According to PET-OMAD-S+D3(BJ) (machine-learned potential), SiBr4 (space group I-42m) (at p = 2 GPa) (remark: without LO-TO splitting) has a highest zone-center phonon frequency of 477 cm-1.